Calculated properties

r2SCAN+rVV10 gives K₂PtI₆ (potassium hexaiodoplatinate) (No. 87) a computed Kane energy at the minimum direct band gap of 1.66 eV and a computed absorption onset offset E_onset − Eg of 0.13 eV.
DFT-r2SCAN predicts that SrCaAl₄Se₈ (No. 89) has a computed Kane energy at the minimum direct band gap of 0.00 eV.
r2SCAN+rVV10 gives Li₄MoO₅ (No. 9) (gap: HSE06, wavelength: 1550, thickness: 500) a computed Kane energy at the minimum direct band gap of 0.01 eV.
DFT-r2SCAN gives Li4Cd3ZnP4 (I-42m) (gap: HSE06, wavelength: 1550, thickness: 500) a computed Kane energy at the minimum direct band gap of 6.78 eV.
DFT-r2SCAN gives rhombohedral sodium hexafluoroarsenate (No. 148) (gap: HSE06, wavelength: 589, thickness: 500) a computed Kane energy at the minimum direct band gap of 0.00 eV.
DFT-r2SCAN gives NbSe₂Br₂ (No. 2) a computed Kane energy at the minimum direct band gap of 0.04 eV.
DFT-r2SCAN predicts that Ti₂SnO₅ (No. 14) has a computed Kane energy at the minimum direct band gap of 0.03 eV.
DFT-r2SCAN predicts that Li₂Cd₃SiAs₄ (No. 121) has a computed Kane energy at the minimum direct band gap of 8.17 eV and a computed absorption onset offset E_onset − Eg of 0.10 eV.
r2SCAN+rVV10 predicts that TiOBr2 (Imm2) has a computed Kane energy at the minimum direct band gap of 0.03 eV.
DFT-r2SCAN gives Ba₃NbSb₂NTe (No. 62) (gap: HSE06, wavelength: 589, thickness: 100) a computed Kane energy at the minimum direct band gap of 0.50 eV.
r2SCAN+D4 gives TiOCl2 (Immm) a computed Kane energy at the minimum direct band gap of 0.07 eV.
DFT-r2SCAN predicts that Ge₃As₂Te₆ (No. 166) has a computed Kane energy at the minimum direct band gap of 6.75 eV and a computed absorption onset offset E_onset − Eg of 0.17 eV.
r2SCAN+rVV10 gives BaPd2S4 (P21/m) a computed Kane energy at the minimum direct band gap of 0.00 eV.
DFT-r2SCAN predicts that Mg₃P₂ (magnesium phosphide) (No. 164) has a computed Kane energy at the minimum direct band gap of 4.23 eV.
r2SCAN+rVV10 gives LuNbN₂ (No. 194) a computed Kane energy at the minimum direct band gap of 5.11 eV.
r2SCAN+rVV10 gives CsBr₄Cl (No. 11) a computed Kane energy at the minimum direct band gap of 0.01 eV.